{"compound": "ilmenite-type SnCdO3", "system": "+2% uniaxial strain along [11-20]", "method": "PET-OMAD-S+D3(BJ) (machine-learned potential)", "strain energy per atom [meV per atom]": 2.634, "applied uniaxial stress (σ > 0 for tension) [GPa]": 3.361}
{"compound": "Mo4W5", "space_group": "C2/m", "system": "-3% biaxial strain in the (001) plane", "method": "EAM (force field)", "strain energy per atom [meV per atom]": 48.33, "average in-plane stress (tensile positive) [GPa]": -16.53}
{"compound": "rhombohedral HgCo2RhSc4", "space_group": "R-3m", "system": "+1.2% biaxial strain in the (0001) plane", "method": "MACE-MPA-0 (machine-learned potential)", "strain energy per atom [meV per atom]": 2.242, "average in-plane stress (tensile positive) [GPa]": 1.719}
{"compound": "tetragonal Ga5FeTa", "space_group": "P4/mmm", "system": "-0.75% biaxial strain in the (001) plane", "method": "r2SCAN", "strain energy per atom [meV per atom]": 0.929, "average in-plane stress (tensile positive) [GPa]": -1.395}
{"compound": "tetragonal Al5TaTi4", "space_group": "P4/mmm", "system": "-0.8% biaxial strain in the (001) plane", "method": "EAM (force field)", "remark": "doubtful: it relaxed to a cell whose proportions differ from the given one's by over 8%", "strain energy per atom [meV per atom]": 0.869, "average in-plane stress (tensile positive) [GPa]": -1.008}
{"compound": "BiAgCs2Cl6 double perovskite", "space_group": "Fm-3m", "system": "-0.75% biaxial strain in the (001) plane", "method": "vdW-DF-C09", "strain energy per atom [meV per atom]": 0.717, "average in-plane stress (tensile positive) [GPa]": -0.521}
{"compound": "V2CAs2", "space_group": "R-3m", "system": "+1.5% biaxial strain in the (0001) plane, other dimensions held", "method": "r2SCAN+D3(BJ)", "strain energy per atom [meV per atom]": 6.060, "average in-plane stress (tensile positive) [GPa]": 4.465}
{"compound": "In5GaP4Sb2", "space_group": "Cm", "system": "-0.8% biaxial strain in the (001) plane", "method": "PBEsol", "strain energy per atom [meV per atom]": 1.096, "average in-plane stress (tensile positive) [GPa]": -0.792}
{"compound": "Ni3AuCu2Sn2", "space_group": "Amm2", "system": "+2% uniaxial strain along [001]", "method": "SevenNet-l3i5 (machine-learned potential)", "strain energy per atom [meV per atom]": 1.296, "applied uniaxial stress (σ > 0 for tension) [GPa]": 1.426}
{"compound": "trigonal Mg3Pb3SSe5", "space_group": "P3m1", "system": "+3% shear strain between [0001] and [1-100]", "method": "PBEsol", "strain energy per atom [meV per atom]": 2.859, "tangential stress [GPa]": 1.289}
{"compound": "monoclinic InScY6N8", "space_group": "P2/m", "system": "-1.5% biaxial strain in the (100) plane, other dimensions held", "method": "r2SCAN", "strain energy per atom [meV per atom]": 9.168, "average in-plane stress (tensile positive) [GPa]": -6.929}
{"compound": "hexagonal Au2Sr2PAs", "space_group": "P-6m2", "system": "+2.4% uniaxial strain along [11-20], other dimensions held", "method": "PBEsol", "strain energy per atom [meV per atom]": 6.296, "applied uniaxial stress (σ > 0 for tension) [GPa]": 3.574}
{"compound": "orthorhombic NiSrGe2", "space_group": "Cmcm", "system": "+1.2% biaxial strain in the (010) plane", "method": "PET-OMat-S (machine-learned potential)", "strain energy per atom [meV per atom]": 2.051, "average in-plane stress (tensile positive) [GPa]": 1.340}
{"compound": "monoclinic ordered GaSb0.25As0.75", "space_group": "Cm", "system": "-1.5% uniaxial strain along [001]", "method": "r2SCAN", "strain energy per atom [meV per atom]": 1.940, "applied uniaxial stress (σ > 0 for tension) [GPa]": -1.716}
{"compound": "tetragonal BiYO4", "space_group": "I41/amd", "system": "-2.4% biaxial strain in the (001) plane", "method": "r2SCAN", "remark": "doubtful", "strain energy per atom [meV per atom]": 12.01}
{"compound": "rhombohedral Cd4MgS3Te2", "space_group": "R3m", "system": "-3% uniaxial strain along [0001]", "method": "r2SCAN", "strain energy per atom [meV per atom]": 5.064, "applied uniaxial stress (σ > 0 for tension) [GPa]": -1.732}
{"compound": "rhombohedral In2Pd4LuMg", "space_group": "R-3m", "system": "-0.75% uniaxial strain along [0001]", "method": "PET-MAD-S 1.6 (machine-learned potential)", "strain energy per atom [meV per atom]": 0.540, "applied uniaxial stress (σ > 0 for tension) [GPa]": -1.275}
{"compound": "wurtz-kesterite ZnCu2SiS4", "system": "-4.5% biaxial strain in the (001) plane, other dimensions held", "method": "MACE-MPA-0 (machine-learned potential)", "strain energy per atom [meV per atom]": 47.01, "average in-plane stress (tensile positive) [GPa]": -10.10}
{"compound": "trigonal AlGa4BAs6", "space_group": "P3m1", "system": "+1% biaxial strain in the (11-20) plane", "method": "PBEsol", "strain energy per atom [meV per atom]": 2.015, "average in-plane stress (tensile positive) [GPa]": 1.545}
{"compound": "HfZrSi4C6", "space_group": "Cm", "system": "+1% biaxial strain in the (001) plane", "method": "SevenNet-l3i5 (machine-learned potential)", "strain energy per atom [meV per atom]": 2.529, "average in-plane stress (tensile positive) [GPa]": 3.334}
{"compound": "orthorhombic Ga3Hf2", "space_group": "Cmcm", "system": "+1.5% uniaxial strain along [010]", "method": "PET-OMat-S (machine-learned potential)", "strain energy per atom [meV per atom]": 1.143, "applied uniaxial stress (σ > 0 for tension) [GPa]": 1.642}
{"compound": "21H-SiC", "system": "+1.5% biaxial strain in the (0001) plane", "method": "EDIP (force field)", "strain energy per atom [meV per atom]": 7.216, "average in-plane stress (tensile positive) [GPa]": 7.315}
{"compound": "3R graphite (C)", "system": "+1% uniaxial strain along [11-20]", "method": "r2SCAN+rVV10", "strain energy per atom [meV per atom]": 2.778, "applied uniaxial stress (σ > 0 for tension) [GPa]": 10.41}
{"compound": "monoclinic CrNbMo2W2C6", "space_group": "Cm", "system": "-2.4% biaxial strain in the (001) plane", "method": "r2SCAN", "remark": "doubtful", "strain energy per atom [meV per atom]": 29.21}
{"compound": "trigonal PbGeSeO6", "space_group": "P312", "system": "+0.75% uniaxial strain along [0001]", "method": "PBEsol", "strain energy per atom [meV per atom]": 0.269, "applied uniaxial stress (σ > 0 for tension) [GPa]": 0.900}
{"compound": "orthorhombic VTaO5", "space_group": "Pmc21", "system": "+1.5% biaxial strain in the (001) plane", "method": "PBEsol", "strain energy per atom [meV per atom]": 1.276, "average in-plane stress (tensile positive) [GPa]": 1.283}
{"compound": "cubic Cr3Ge", "space_group": "Pm-3n", "system": "-3% biaxial strain in the (111) plane", "method": "PET-OMAD-S (machine-learned potential)", "strain energy per atom [meV per atom]": 30.48, "average in-plane stress (tensile positive) [GPa]": -14.85}
{"compound": "monoclinic ScLu3Ge4", "space_group": "Cm", "system": "-1% biaxial strain in the (010) plane", "method": "MACE-MPA-0 (machine-learned potential)", "strain energy per atom [meV per atom]": 2.213, "average in-plane stress (tensile positive) [GPa]": -1.718}
{"compound": "triclinic KRbH2S2O6", "space_group": "P1", "system": "-1.5% uniaxial strain along [001]", "method": "PBEsol", "strain energy per atom [meV per atom]": 0.410, "applied uniaxial stress (σ > 0 for tension) [GPa]": -0.415}
{"compound": "A15 Mo3Si", "space_group": "Pm-3n", "system": "-3% biaxial strain in the (001) plane", "method": "PET-OMAD-S (machine-learned potential)", "strain energy per atom [meV per atom]": 47.55, "average in-plane stress (tensile positive) [GPa]": -18.69}
{"compound": "RuWO5", "space_group": "Amm2", "system": "-0.75% biaxial strain in the (100) plane", "method": "PET-OMat-S (machine-learned potential)", "strain energy per atom [meV per atom]": 2.042, "average in-plane stress (tensile positive) [GPa]": -3.426}
{"compound": "gray As", "space_group": "R-3m", "system": "+2.4% biaxial strain in the (0001) plane, other dimensions held", "method": "PET-OMat-S+D3(BJ) (machine-learned potential)", "strain energy per atom [meV per atom]": 12.02, "average in-plane stress (tensile positive) [GPa]": 3.666}